monoclinic Mg3Zn2O5 (magnesium zinc oxide) (space group C2/m, No. 12), +0.8% (001) biaxial strain by PET-OMAD-S (machine-learned potential) → E(ε) − E(0) 1.108 meV per atom, half-trace of the in-plane stress tensor (compression negative) 2.357 GPa
monoclinic Ge1 Hf2 Si3 V2 (space group Pm, No. 6), +2.4% (001) biaxial strain by SevenNet-0 (machine-learned potential) → E(ε) − E(0) 4.389 meV per atom, half-trace of the in-plane stress tensor (compression negative) 1.587 GPa
orthorhombic AgMg2GaSe4 (silver magnesium gallium selenide) (space group Pmn21, No. 31), +3.6% (010) biaxial strain by CHGNet 0.3.0 (machine-learned potential) → E(ε) − E(0) 9.069 meV per atom, half-trace of the in-plane stress tensor (compression negative) 1.679 GPa
hexagonal lutetium(III) oxide, +1.5% (0001) biaxial strain by DFT-PBEsol → E(ε) − E(0) 4.949 meV per atom, half-trace of the in-plane stress tensor (compression negative) 4.350 GPa
HfTi3N4 (space group Cmmm), +2% biaxial strain in the (001) plane, other dimensions held by PET-OMAD-S (machine-learned potential) → E(ε) − E(0) 14.34 meV per atom, half-trace of the in-plane stress tensor (compression negative) 11.32 GPa
rhombohedral Ga7 P3 Sb4 (space group R3m, No. 160), uniaxially strained by +2% along [0001] by PET-OMat-S (machine-learned potential) → E(ε) − E(0) 3.101 meV per atom, tension-positive uniaxial stress 1.927 GPa
monoclinic TaW2Mo3 intermetallic (space group Pm, No. 6), uniaxially strained by -0.75% along [100] by EAM (force field) → E(ε) − E(0) 0.943 meV per atom, tension-positive uniaxial stress -2.525 GPa
cubic MnFe3 intermetallic (space group Pm-3m, No. 221), +1.5% (001) biaxial strain, out-of-plane dimension fixed by MEAM (force field) → E(ε) − E(0) 5.460 meV per atom, half-trace of the in-plane stress tensor (compression negative) 4.709 GPa
rhombohedral GaAlO3 (gallium aluminum oxide) (space group R32, No. 155), -1.2% (11-20) biaxial strain by DFT-PBEsol → E(ε) − E(0) 3.916 meV per atom, half-trace of the in-plane stress tensor (compression negative) -5.446 GPa
tetragonal Ge1 Si9 Ta1 W4 (space group I4mm, No. 107), +1% (001) biaxial strain by PET-OMAD-S (machine-learned potential) → E(ε) − E(0) 3.692 meV per atom, half-trace of the in-plane stress tensor (compression negative) 4.239 GPa
In2GaAlN4 (space group Cm), +2% biaxial strain in the (001) plane by GFN1-xTB (tight binding) → E(ε) − E(0) 4.779 meV per atom, half-trace of the in-plane stress tensor (compression negative) 2.493 GPa
orthorhombic hafnium titanate (space group Pmmm, No. 47), [100], [010] shear strain component = +2.25% by PET-MAD-S 1.6 (machine-learned potential) → E(ε) − E(0) 2.081 meV per atom, σ_shear 2.566 GPa